r²SCAN+rVV10 gives the etch step (*Si)2(*SiH)GeF + HF(g) → (*Si)(*SiH)GeF2 + *SiH (HF breaking the Ge-Si back bond; Ge in place of the reacting Si atom) on (2×1)-reconstructed Si(100) carrying one H on every dimer atom (surface unit cell of 1.18 nm²) a new Ge–F bond length in the product of 1.74 Å and a new Si–H bond length in the product of 1.49 Å.

r²SCAN+rVV10 predicts that the etch step (*Ge)2(*SiF)GeF + F(g) → (*Ge)(*SiF)GeF2 + *Ge• (F• breaking the Ge-Ge back bond) on Si0.5Ge0.5(100)-(2×1) with its dimer atoms each bearing one F (surface unit cell of 1.22 nm²) (remark: its electronic state is in doubt; one random arrangement of the alloy) has a new Ge–F bond length in the product of 1.74 Å.

r²SCAN+rVV10 gives the etch step (*Ge)2(*GeH)Ge(SH) + HF(g) + HF(g) → (*Ge)2(*GeH)GeF + HF(g) + H2S(g) (HF replacing SH, with a second HF as the proton's relay) on Ge(100)-(2×1) with mixed SH/H termination, one SH and one H on every dimer, all SH on a common side of the row (at a site where one Ge atom starts bonded to S at 2.26, Ge at 2.45, Ge at 2.46, Ge at 2.50 Å, 1.28 nm² cell) a new Ge–F bond length in the product of 1.77 Å.